Computed values

formula & space group & functional & mean atomic volume [Å³/atom] \\
\hline
C10H20O2 & P21 & r2SCAN+rVV10 & 7.5 \\
CaCe2RhPt2Pb3 & Amm2 & r2SCAN & 23.5 \\